Simulation summary

[r2SCAN on r2SCAN+rVV10 geometries] amorphous SiO₂ bearing 4.1 OH groups per square nanometer, C atom (in a molecule with no bond to the surface; bonded to 3 H and Si; one of 3 alike) of intact adsorbed SiMe3(OMe), coverage 0.69 per nm² (remark: one small patch, and a learned potential made the glass; the surface is metastable, as it has a lower form): ground-state Bader charge of C = -0.76 e, Bader charge on C in the core-hole state, including the charge of the hole = -1.41 e, number of electrons gained by the adsorbate on core-hole formation from Bader analysis, which overestimates the charge transfer = 0.04, spread of initial-state C 1s binding-energy shifts over like sites (maximum minus minimum) = 0.08 eV